Relaxed structures from a DFT study of F on O's site next to Zn on Al's site in Al2O3 (R-3c)

They can include metastable forms and reference structures, such as a clean host or a free molecule. Learned potentials proposed many of the starting structures, and made any amorphous part.

A periodic cell (Al75FO113Zn), relaxed in DD-r2SCAN (32.2% exact exchange):
190
Lattice="4.7188 10.8976 -4.2966 7.0782 -9.5354 -4.2966 -11.797 -1.3622 -4.2966" pbc="T T T"
O -0.722 -1.467 -11.815
O 1.641 0.107 -11.812
O -0.915 1.366 -11.816
Al 0.002 0.003 -10.977
Al -0.014 -2.714 -10.499
Al -2.363 1.361 -10.502
Al 2.362 1.359 -10.497
O -1.642 -5.337 -9.669
O -3.808 -4.092 -9.668
O 0.868 -4.055 -9.661
O -1.65 -2.83 -9.669
O 3.092 -2.841 -9.657
O -3.997 -1.25 -9.666
O 0.725 -1.248 -9.667
O 5.449 -1.234 -9.67
O -1.446 -0.002 -9.672
O 3.274 -0.003 -9.665
O -3.999 1.255 -9.664
O 0.725 1.252 -9.672
O 5.441 1.257 -9.668
O -1.64 2.834 -9.666
O 3.079 2.832 -9.664
O -3.806 4.086 -9.664
O 0.91 4.084 -9.664
O -1.637 5.336 -9.664
Al -4.721 -5.455 -8.831
Al 0.001 -5.439 -8.834
Al -2.361 -1.359 -8.829
Al 2.362 -1.372 -8.827
Al 7.084 -1.331 -8.835
Al -4.728 2.728 -8.831
Al -0.004 2.717 -8.83
Al 4.715 2.723 -8.83
Al -2.353 6.812 -8.83
Al -2.362 -4.087 -8.354
Al -4.718 0 -8.354
Al 0.005 -0.008 -8.358
Al 4.717 0 -8.356
Al 9.443 0.009 -8.356
Al 2.359 4.085 -8.357
Al -4.716 8.168 -8.351
Al -4.718 -8.169 -8.323
Al 2.377 -4.101 -8.346
Al -2.365 4.084 -8.348
O -5.466 3.972 -7.55
O -0.913 -9.534 -7.517
O -3.081 -8.286 -7.512
O -5.443 -6.701 -7.512
O -0.728 -6.702 -7.52
O -3.277 -5.453 -7.52
O 1.439 -5.453 -7.51
O -5.445 -4.203 -7.524
O -0.73 -4.199 -7.514
O 3.995 -4.189 -7.456
O -3.086 -2.616 -7.52
O 1.642 -2.62 -7.513
O 6.37 -2.618 -7.521
O -5.632 -1.364 -7.523
O -0.913 -1.369 -7.524
O 3.812 -1.363 -7.515
O 8.526 -1.352 -7.518
O -3.082 -0.111 -7.518
O 1.641 -0.116 -7.519
O 6.356 -0.109 -7.519
O -5.45 1.468 -7.519
O -0.713 1.461 -7.538
O 3.995 1.47 -7.518
O 8.716 1.476 -7.516
O -3.274 2.726 -7.505
O 1.449 2.723 -7.514
O 6.16 2.722 -7.513
O -0.725 3.974 -7.511
O 3.991 3.974 -7.519
O 8.716 3.979 -7.521
O -7.811 5.563 -7.527
O -3.08 5.555 -7.501
O 1.639 5.562 -7.525
O -5.637 6.812 -7.519
O -0.907 6.828 -7.546
O -3.079 8.066 -7.516
Al -7.082 -6.811 -6.675
Al -2.358 -6.811 -6.68
Al 2.35 -6.822 -6.68
Al -4.722 -2.727 -6.688
Al 0.002 -2.728 -6.685
Al 4.724 -2.728 -6.682
Al 9.437 -2.719 -6.681
Al -7.089 1.356 -6.682
Al -2.343 1.352 -6.673
Al 2.364 1.352 -6.683
Al 7.078 1.363 -6.68
Al -4.751 5.442 -6.681
Al 4.717 5.443 -6.683
Al 0.001 5.467 -6.717
Al -2.354 9.542 -6.682
Al 2.36 -9.529 -6.208
Al -0.001 -5.451 -6.207
Al 4.621 -5.452 -6.197
Al -4.72 -5.45 -6.205
Al -7.076 -1.363 -6.207
Al -2.359 -1.37 -6.206
Al 2.363 -1.371 -6.204
Al 7.083 -1.362 -6.207
Al -9.429 2.728 -6.204
Al -4.75 2.711 -6.218
Al 0.02 2.713 -6.211
Al 4.717 2.72 -6.207
Al -2.356 6.83 -6.208
Al 2.382 6.826 -6.218
Al 7.074 6.809 -6.199
O 3.071 -8.067 -5.352
O 0.903 -6.816 -5.367
O 5.647 -6.789 -5.387
O -1.639 -5.562 -5.371
O 7.812 -5.574 -5.364
O -8.712 -3.981 -5.365
O -3.994 -3.976 -5.379
O 0.719 -3.978 -5.366
O 5.45 -4.006 -5.386
O -6.165 -2.723 -5.378
O -1.444 -2.73 -5.373
O -8.711 -1.477 -5.367
O -4 -1.47 -5.374
O 0.725 -1.476 -5.368
O 5.447 -1.484 -5.372
O -6.355 0.109 -5.371
O -1.638 0.075 -5.363
O 3.09 0.103 -5.37
O 0.931 1.349 -5.372
O -8.534 1.353 -5.371
O -3.804 1.376 -5.362
O 5.632 1.358 -5.371
O -1.564 2.503 -5.381
O -6.383 2.606 -5.377
O 3.083 2.61 -5.368
O -4.177 4.208 -5.41
O 0.723 4.204 -5.358
O 5.434 4.191 -5.376
O 3.27 5.447 -5.374
O -1.345 5.558 -5.392
O 0.77 6.747 -5.381
O 5.435 6.702 -5.373
O 3.091 8.297 -5.375
O 0.92 9.55 -5.372
O 3.045 -5.562 -5.34
O 3.275 -2.722 -5.35
Zn -2.416 4.098 -4.775
Al 4.717 -8.164 -4.539
Al -2.36 -4.087 -4.542
Al 2.347 -4.079 -4.519
Al -9.428 -0.01 -4.521
Al -4.712 0.008 -4.535
Al -0.003 -0.002 -4.54
Al 4.724 -0.007 -4.535
Al 2.364 4.08 -4.534
Al 4.719 8.172 -4.53
Al -4.714 -2.711 -4.07
Al -0.002 -2.724 -4.061
Al 4.715 -2.73 -4.058
Al -7.081 1.366 -4.062
Al 2.363 1.351 -4.063
Al 0.058 5.538 -4.142
Al 4.706 5.45 -4.067
Al 2.349 -6.814 -4.05
Al -2.353 1.392 -4.046
O 1.631 -5.34 -3.211
O -0.912 -4.088 -3.223
O 3.804 -4.089 -3.217
O -3.075 -2.826 -3.233
O 1.634 -2.835 -3.216
O -0.72 -1.251 -3.218
O 4 -1.255 -3.22
O -5.438 -1.246 -3.224
O -3.271 0.008 -3.222
O 1.449 -0.006 -3.217
O 3.995 1.247 -3.222
O -5.446 1.253 -3.223
O -0.705 1.259 -3.208
O 1.633 2.825 -3.215
F -0.746 4.104 -3.163
O 3.794 4.084 -3.225
O 1.632 5.344 -3.227
O -3.062 2.807 -3.138
Al -2.362 -1.353 -2.392
Al 2.366 -1.366 -2.383
Al 0.061 2.647 -2.307
Al 0.002 -0.027 -1.91
O 0.919 -1.369 -1.07
O -1.634 -0.101 -1.073
O 0.727 1.447 -1.052

A periodic cell (Al75FO113Zn, charge -2), relaxed in DD-r2SCAN (32.2% exact exchange):
190
Lattice="4.7188 10.8976 -4.2966 7.0782 -9.5354 -4.2966 -11.797 -1.3622 -4.2966" pbc="T T T"
O -0.719 -1.48 -11.809
O 1.629 0.098 -11.819
O -0.899 1.352 -11.811
Al -0.002 -0.002 -10.976
Al 0.01 -2.72 -10.5
Al -2.36 1.363 -10.5
Al 2.357 1.361 -10.506
O -1.609 -5.341 -9.655
O -3.787 -4.087 -9.666
O 0.929 -4.068 -9.666
O -1.621 -2.836 -9.654
O 3.086 -2.811 -9.671
O -3.991 -1.258 -9.658
O 5.443 -1.252 -9.663
O 0.72 -1.231 -9.681
O -1.444 0.001 -9.653
O 3.274 0.008 -9.672
O -3.996 1.242 -9.66
O 0.721 1.257 -9.667
O 5.431 1.255 -9.668
O -1.632 2.832 -9.655
O 3.065 2.831 -9.656
O -3.806 4.087 -9.661
O 0.899 4.085 -9.67
O -1.632 5.334 -9.658
Al 0.067 -5.494 -8.81
Al -4.719 -5.446 -8.838
Al -2.356 -1.366 -8.823
Al 2.356 -1.329 -8.836
Al 7.085 -1.348 -8.837
Al -4.717 2.721 -8.845
Al -0.005 2.725 -8.829
Al 4.726 2.75 -8.834
Al -2.367 6.804 -8.835
Al -4.729 -8.177 -8.36
Al -4.718 -0.006 -8.368
Al -0.002 0.005 -8.351
Al 4.726 0.017 -8.359
Al 9.44 0.002 -8.352
Al -2.36 4.086 -8.364
Al 2.354 4.094 -8.354
Al -4.717 8.165 -8.357
Al -2.329 -4.103 -8.346
Al 2.381 -4.026 -8.33
O 4.114 -4.144 -7.598
O 1.595 -2.481 -7.568
O -0.942 -9.561 -7.527
O -3.103 -8.298 -7.515
O -5.447 -6.701 -7.521
O -0.796 -6.749 -7.528
O -3.278 -5.447 -7.516
O -5.439 -4.195 -7.525
O -0.688 -4.204 -7.485
O -3.077 -2.622 -7.521
O 6.384 -2.594 -7.521
O -5.632 -1.371 -7.533
O -0.922 -1.353 -7.51
O 8.539 -1.361 -7.511
O 3.815 -1.34 -7.518
O -3.088 -0.108 -7.512
O 1.638 -0.056 -7.526
O 6.365 -0.101 -7.522
O 8.742 1.438 -7.473
O -5.439 1.462 -7.541
O -0.724 1.473 -7.517
O 3.994 1.48 -7.519
O -3.274 2.719 -7.526
O 1.439 2.736 -7.516
O 6.156 2.733 -7.515
O 8.733 3.935 -7.467
O -5.443 3.975 -7.521
O -0.723 3.978 -7.519
O 3.969 3.982 -7.495
O -7.794 5.556 -7.513
O -3.082 5.563 -7.523
O 1.624 5.562 -7.518
O -5.629 6.81 -7.517
O -0.916 6.805 -7.523
O -3.081 8.063 -7.519
Zn 2.075 -6.544 -7.417
Al -7.101 -6.818 -6.703
Al -2.386 -6.823 -6.678
F 2.048 -4.518 -6.675
Al -4.719 -2.729 -6.689
Al 4.742 -2.719 -6.687
Al 9.451 -2.726 -6.671
Al -7.077 1.338 -6.704
Al -2.36 1.37 -6.672
Al 2.365 1.383 -6.684
Al 7.084 1.381 -6.7
Al -4.713 5.448 -6.673
Al -0.001 5.45 -6.681
Al 4.732 5.45 -6.694
Al -2.341 9.539 -6.686
Al -0.008 -2.708 -6.644
Al 2.363 -9.436 -6.199
Al -0.016 -5.466 -6.17
Al 4.676 -5.487 -6.191
Al -4.732 -5.45 -6.212
Al -7.087 -1.384 -6.224
Al 7.093 -1.357 -6.21
Al -2.376 -1.349 -6.203
Al 2.354 -1.342 -6.22
Al -9.424 2.724 -6.199
Al -4.724 2.725 -6.226
Al 0.002 2.731 -6.209
Al 4.728 2.73 -6.221
Al -2.354 6.815 -6.208
Al 2.363 6.812 -6.199
Al 7.08 6.811 -6.243
O 5.664 -6.828 -5.37
O -1.671 -5.557 -5.364
O 7.818 -5.558 -5.362
O -8.725 -3.973 -5.359
O -4.004 -3.978 -5.371
O 5.458 -3.964 -5.381
O -6.173 -2.742 -5.386
O -1.491 -2.69 -5.355
O 3.274 -2.698 -5.369
O -8.723 -1.481 -5.379
O -4.012 -1.474 -5.381
O 5.452 -1.466 -5.377
O 0.714 -1.448 -5.367
O -6.378 0.072 -5.41
O -1.647 0.122 -5.368
O 3.079 0.118 -5.375
O -8.543 1.335 -5.382
O -3.822 1.369 -5.365
O 0.912 1.372 -5.367
O 5.632 1.359 -5.378
O -6.39 2.558 -5.447
O -1.626 2.618 -5.39
O 3.085 2.615 -5.373
O -3.963 4.21 -5.407
O 0.737 4.201 -5.375
O 5.44 4.198 -5.367
O -1.417 5.456 -5.392
O 3.272 5.45 -5.359
O 0.732 6.708 -5.366
O 5.442 6.703 -5.367
O 3.08 8.284 -5.36
O 0.912 9.541 -5.374
O 3.115 -8.14 -5.269
O 0.858 -6.767 -5.311
O 0.567 -3.937 -5.234
O 3.281 -5.546 -5.121
Al 2.334 -4.116 -4.618
Al 4.714 -8.176 -4.517
Al -2.368 -4.075 -4.527
Al -9.453 -0.017 -4.535
Al -4.754 -0.021 -4.529
Al -0.012 0.012 -4.531
Al 4.718 -0.003 -4.547
Al -2.326 4.099 -4.529
Al 2.366 4.085 -4.53
Al 4.72 8.171 -4.532
Al 2.389 -6.818 -4.199
Al -4.726 -2.735 -4.061
Al 4.707 -2.737 -4.062
Al -7.12 1.328 -4.073
Al 2.354 1.36 -4.064
Al 4.72 5.447 -4.065
Al 0.015 5.458 -4.053
Al -0.021 -2.715 -4.014
Al -2.376 1.382 -4.04
O -5.521 1.108 -3.269
O -3.013 2.88 -3.257
O 1.636 -5.329 -3.217
O -0.947 -4.078 -3.183
O 3.822 -4.036 -3.158
O -3.094 -2.832 -3.218
O 1.628 -2.815 -3.212
O -5.445 -1.302 -3.23
O -0.74 -1.242 -3.21
O 3.993 -1.248 -3.229
O -3.279 0.008 -3.225
O 1.441 0.001 -3.223
O 3.989 1.243 -3.243
O -0.721 1.252 -3.225
O 1.642 2.832 -3.223
O -0.86 4.092 -3.228
O 3.802 4.078 -3.232
O 1.652 5.342 -3.215
Al -2.389 -1.35 -2.374
Al 2.354 -1.366 -2.387
Al 0.002 2.73 -2.386
Al -0.009 0 -1.907
O 0.906 -1.361 -1.07
O -1.629 -0.117 -1.061
O 0.727 1.464 -1.079

A periodic cell (Al75FO113Zn, charge -2), relaxed in r2SCAN:
190
Lattice="4.7594 10.9914 -4.332 7.1392 -9.6175 -4.332 -11.8986 -1.3739 -4.332" pbc="T T T"
O -0.725 -1.493 -11.905
O 1.643 0.099 -11.915
O -0.907 1.364 -11.908
Al -0.001 -0.002 -11.068
Al 0.011 -2.744 -10.583
Al -2.38 1.375 -10.585
Al 2.378 1.374 -10.589
O 3.114 -2.834 -9.75
O 0.728 -1.242 -9.759
O 3.303 0.008 -9.751
O -1.623 -5.388 -9.735
O -3.82 -4.122 -9.746
O 0.94 -4.105 -9.745
O -1.633 -2.863 -9.731
O -4.025 -1.27 -9.736
O 5.491 -1.262 -9.743
O -1.455 0.001 -9.732
O -4.03 1.252 -9.74
O 0.728 1.268 -9.747
O 5.479 1.266 -9.747
O -1.645 2.857 -9.734
O 3.092 2.855 -9.735
O -3.838 4.122 -9.739
O 0.909 4.121 -9.749
O -1.645 5.38 -9.737
Al -4.761 -5.492 -8.914
Al 0.066 -5.547 -8.891
Al -2.375 -1.378 -8.897
Al 7.146 -1.358 -8.911
Al 2.378 -1.339 -8.909
Al -4.758 2.743 -8.922
Al -0.003 2.749 -8.904
Al 4.766 2.773 -8.906
Al -2.386 6.862 -8.909
Al -4.769 -8.247 -8.427
Al -2.345 -4.14 -8.41
Al 2.404 -4.057 -8.405
Al -4.757 -0.008 -8.436
Al -0.001 0.005 -8.418
Al 4.768 0.017 -8.426
Al 9.522 0.003 -8.418
Al -2.379 4.12 -8.431
Al 2.376 4.13 -8.42
Al -4.757 8.236 -8.422
O 4.137 -4.183 -7.653
O -0.95 -9.644 -7.588
O -3.128 -8.368 -7.576
O -5.493 -6.757 -7.583
O -0.798 -6.807 -7.592
Zn 2.085 -6.594 -7.561
O -3.304 -5.494 -7.578
O -5.485 -4.232 -7.587
O -3.101 -2.647 -7.582
O 6.437 -2.617 -7.582
O 1.615 -2.502 -7.628
O -5.68 -1.384 -7.595
O -0.928 -1.367 -7.571
O 3.849 -1.352 -7.579
O 8.613 -1.373 -7.572
O -3.113 -0.111 -7.574
O 1.653 -0.056 -7.588
O 6.421 -0.102 -7.584
O -5.485 1.473 -7.607
O -0.729 1.486 -7.579
O 4.029 1.493 -7.58
O -3.302 2.74 -7.59
O 1.452 2.76 -7.578
O 6.209 2.757 -7.575
O -5.489 4.009 -7.584
O -0.729 4.012 -7.581
O 4.001 4.016 -7.552
O -7.861 5.604 -7.572
O -3.106 5.612 -7.587
O 1.639 5.61 -7.579
O -5.677 6.869 -7.578
O -0.923 6.863 -7.584
O -3.106 8.133 -7.579
O -0.682 -4.245 -7.545
O 8.818 1.451 -7.533
O 8.809 3.972 -7.53
Al -7.161 -6.876 -6.76
F 2.013 -4.585 -6.755
Al -7.139 1.348 -6.765
Al 7.145 1.395 -6.758
Al -2.401 -6.88 -6.734
Al -4.758 -2.753 -6.746
Al -0.003 -2.731 -6.698
Al 4.782 -2.745 -6.743
Al 9.531 -2.749 -6.727
Al -2.379 1.381 -6.73
Al 2.385 1.396 -6.74
Al -4.752 5.494 -6.734
Al -0.001 5.497 -6.737
Al 4.772 5.497 -6.75
Al -2.359 9.622 -6.743
Al -4.771 -5.497 -6.261
Al -7.148 -1.397 -6.273
Al -2.394 -1.362 -6.251
Al 2.376 -1.354 -6.268
Al 7.153 -1.369 -6.258
Al -4.764 2.747 -6.28
Al 0.002 2.755 -6.258
Al 4.769 2.753 -6.27
Al -2.373 6.875 -6.258
Al 7.14 6.87 -6.283
Al 2.385 -9.509 -6.247
Al 0.001 -5.512 -6.213
Al 4.703 -5.536 -6.238
Al -9.507 2.745 -6.249
Al 2.383 6.871 -6.247
O -6.433 0.071 -5.455
O -6.449 2.577 -5.504
O -3.989 4.248 -5.463
O 5.709 -6.884 -5.415
O -1.679 -5.605 -5.408
O 7.883 -5.605 -5.407
O -8.8 -4.006 -5.4
O -4.037 -4.013 -5.415
O 5.502 -3.999 -5.425
O -6.226 -2.767 -5.431
O -1.502 -2.714 -5.399
O 3.299 -2.725 -5.413
O -8.798 -1.494 -5.422
O -4.045 -1.488 -5.425
O 0.721 -1.458 -5.41
O 5.498 -1.479 -5.421
O -1.661 0.122 -5.412
O 3.105 0.119 -5.419
O -8.618 1.345 -5.426
O -3.856 1.379 -5.411
O 0.92 1.384 -5.41
O 5.681 1.37 -5.422
O -1.639 2.639 -5.436
O 3.111 2.636 -5.416
O 0.743 4.238 -5.419
O 5.486 4.234 -5.41
O -1.43 5.504 -5.434
O 3.3 5.498 -5.401
O 0.739 6.766 -5.409
O 5.488 6.762 -5.407
O 3.106 8.356 -5.403
O 0.92 9.625 -5.418
O 3.145 -8.206 -5.309
O 0.861 -6.827 -5.344
O 0.579 -3.966 -5.267
O 3.296 -5.58 -5.165
Al 4.755 -8.245 -4.555
Al -2.386 -4.112 -4.567
Al 2.354 -4.143 -4.632
Al -9.536 -0.017 -4.574
Al -4.796 -0.025 -4.568
Al -0.012 0.013 -4.569
Al 4.759 -0.003 -4.586
Al -2.344 4.134 -4.568
Al 2.385 4.12 -4.57
Al 4.76 8.242 -4.569
Al 2.407 -6.873 -4.242
Al -4.765 -2.76 -4.092
Al 4.748 -2.76 -4.093
Al -7.181 1.337 -4.104
Al -2.397 1.393 -4.072
Al 2.373 1.372 -4.095
Al 0.015 5.506 -4.083
Al 4.759 5.493 -4.095
Al -0.022 -2.737 -4.041
O -5.492 -1.315 -3.259
O 4.027 -1.259 -3.255
O -3.307 0.009 -3.251
O -5.568 1.113 -3.297
O -0.729 1.263 -3.251
O 4.023 1.253 -3.27
O -3.04 2.904 -3.287
O -0.871 4.129 -3.256
O 3.833 4.112 -3.26
O 1.651 -5.372 -3.236
O -0.955 -4.113 -3.206
O 3.854 -4.068 -3.18
O -3.12 -2.856 -3.244
O 1.643 -2.837 -3.232
O -0.747 -1.252 -3.234
O 1.453 0.002 -3.248
O 1.654 2.857 -3.249
O 1.665 5.388 -3.241
Al -2.411 -1.361 -2.394
Al 2.374 -1.375 -2.406
Al -0.002 2.756 -2.408
Al -0.01 0.001 -1.92
O 0.914 -1.372 -1.077
O -1.643 -0.117 -1.069
O 0.731 1.478 -1.087

A periodic cell (Al75FO113Zn), relaxed in HSEsol:
190
Lattice="4.73 10.9236 -4.3021 7.0951 -9.5581 -4.3021 -11.8251 -1.3654 -4.3021" pbc="T T T"
O -0.723 -1.472 -11.83
O 1.646 0.109 -11.826
O -0.919 1.369 -11.831
Al 0.002 0.003 -10.992
Al -0.014 -2.72 -10.512
Al -2.368 1.364 -10.514
Al 2.367 1.362 -10.509
O -1.646 -5.348 -9.681
O -3.816 -4.102 -9.68
O 0.873 -4.065 -9.673
O -1.655 -2.838 -9.682
O 3.098 -2.849 -9.67
O -4.008 -1.252 -9.679
O 0.725 -1.249 -9.679
O 5.461 -1.236 -9.683
O -1.448 -0.001 -9.684
O 3.284 -0.003 -9.677
O -4.009 1.257 -9.677
O 0.726 1.254 -9.684
O 5.453 1.258 -9.68
O -1.645 2.842 -9.678
O 3.086 2.84 -9.676
O -3.814 4.096 -9.676
O 0.914 4.094 -9.676
O -1.642 5.348 -9.676
Al -4.732 -5.468 -8.843
Al 0.002 -5.452 -8.846
Al -2.367 -1.363 -8.841
Al 2.367 -1.376 -8.839
Al 7.101 -1.335 -8.847
Al -4.739 2.735 -8.844
Al -0.004 2.724 -8.842
Al 4.726 2.73 -8.842
Al -2.359 6.828 -8.842
Al -2.368 -4.097 -8.364
Al 2.384 -4.111 -8.354
Al -4.729 0 -8.364
Al 0.004 -0.008 -8.368
Al 4.728 0 -8.365
Al 9.465 0.009 -8.365
Al -2.371 4.094 -8.358
Al 2.365 4.094 -8.366
Al -4.728 8.188 -8.361
Al -4.728 -8.188 -8.332
O -5.477 3.981 -7.559
O -0.911 6.843 -7.554
O -0.916 -9.557 -7.526
O -3.087 -8.307 -7.521
O -5.456 -6.716 -7.521
O -0.729 -6.717 -7.529
O -3.286 -5.466 -7.53
O 1.441 -5.465 -7.519
O -5.457 -4.214 -7.533
O -0.731 -4.211 -7.523
O 4.006 -4.201 -7.467
O -3.092 -2.621 -7.529
O 1.647 -2.624 -7.523
O 6.386 -2.622 -7.53
O -5.647 -1.367 -7.533
O -0.917 -1.372 -7.533
O 3.819 -1.366 -7.525
O 8.544 -1.356 -7.528
O -3.088 -0.112 -7.528
O 1.645 -0.118 -7.529
O 6.372 -0.111 -7.528
O -5.463 1.473 -7.529
O -0.714 1.467 -7.546
O 4.006 1.475 -7.528
O 8.737 1.481 -7.526
O -3.284 2.732 -7.514
O 1.451 2.73 -7.524
O 6.173 2.729 -7.523
O -0.726 3.983 -7.521
O 4.002 3.982 -7.528
O 8.738 3.987 -7.53
O -7.829 5.578 -7.536
O -3.087 5.57 -7.51
O 1.644 5.577 -7.534
O -5.652 6.829 -7.528
O -3.086 8.084 -7.526
Al -7.099 -6.827 -6.685
Al -2.363 -6.828 -6.69
Al 2.357 -6.838 -6.689
Al -4.733 -2.733 -6.697
Al 0.002 -2.735 -6.695
Al 4.735 -2.734 -6.691
Al 9.46 -2.725 -6.69
Al -7.106 1.359 -6.692
Al -2.349 1.355 -6.682
Al 2.369 1.355 -6.693
Al 7.095 1.366 -6.69
Al -4.763 5.456 -6.691
Al 0.002 5.48 -6.726
Al 4.728 5.456 -6.693
Al -2.36 9.564 -6.692
Al 2.365 -9.552 -6.215
Al -4.731 -5.463 -6.212
Al -0.001 -5.464 -6.214
Al 4.634 -5.465 -6.207
Al -7.093 -1.366 -6.214
Al -2.365 -1.373 -6.212
Al 2.369 -1.373 -6.211
Al 7.1 -1.366 -6.213
Al -9.451 2.735 -6.211
Al -4.761 2.716 -6.225
Al 0.02 2.72 -6.218
Al 4.729 2.726 -6.214
Al -2.362 6.845 -6.215
Al 2.388 6.842 -6.225
Al 7.091 6.825 -6.206
O 3.078 -8.085 -5.358
O 0.907 -6.833 -5.374
O 5.662 -6.805 -5.394
O -1.644 -5.577 -5.378
O 7.831 -5.589 -5.369
O -8.734 -3.989 -5.372
O -4.004 -3.984 -5.385
O 0.72 -3.985 -5.373
O 5.462 -4.014 -5.393
O -6.178 -2.73 -5.385
O -1.446 -2.737 -5.38
O 3.284 -2.728 -5.357
O -8.733 -1.482 -5.374
O -4.01 -1.475 -5.382
O 0.726 -1.481 -5.375
O 5.459 -1.488 -5.378
O -6.371 0.111 -5.378
O -1.643 0.078 -5.369
O 3.097 0.105 -5.377
O -8.552 1.356 -5.378
O -3.812 1.379 -5.37
O 0.934 1.353 -5.378
O 5.647 1.361 -5.377
O -1.569 2.51 -5.386
O -6.399 2.611 -5.384
O 3.089 2.615 -5.374
O -4.188 4.218 -5.415
O 0.724 4.215 -5.365
O 5.446 4.203 -5.383
O 3.279 5.461 -5.381
O -1.349 5.569 -5.396
O 5.447 6.717 -5.38
O 0.769 6.762 -5.389
O 3.097 8.319 -5.382
O 0.923 9.572 -5.379
O 3.052 -5.577 -5.348
Zn -2.424 4.107 -4.79
Al 4.729 -8.183 -4.546
Al -2.365 -4.096 -4.549
Al 2.353 -4.089 -4.527
Al -9.45 -0.01 -4.528
Al -4.723 0.008 -4.542
Al -0.003 -0.002 -4.546
Al 4.735 -0.007 -4.542
Al 2.369 4.09 -4.541
Al 4.73 8.191 -4.537
Al 2.355 -6.83 -4.054
Al -4.725 -2.718 -4.073
Al -0.002 -2.73 -4.065
Al 4.726 -2.737 -4.062
Al -7.098 1.369 -4.065
Al 2.369 1.354 -4.066
Al 0.057 5.549 -4.144
Al 4.718 5.463 -4.071
Al -2.359 1.396 -4.049
O 1.636 -5.351 -3.216
O -0.916 -4.097 -3.228
O 3.812 -4.098 -3.222
O -3.082 -2.835 -3.238
O 1.638 -2.843 -3.22
O -0.721 -1.253 -3.223
O 4.01 -1.256 -3.224
O -5.451 -1.248 -3.228
O -3.281 0.008 -3.226
O 1.451 -0.005 -3.221
O 4.005 1.249 -3.226
O -5.458 1.254 -3.227
O -0.707 1.26 -3.212
O 1.638 2.833 -3.219
F -0.749 4.115 -3.162
O 3.802 4.093 -3.229
O 1.637 5.355 -3.231
O -3.068 2.815 -3.143
Al -2.368 -1.357 -2.396
Al 2.372 -1.369 -2.387
Al 0.062 2.652 -2.31
Al 0.002 -0.028 -1.911
O 0.923 -1.372 -1.071
O -1.638 -0.103 -1.075
O 0.728 1.451 -1.051
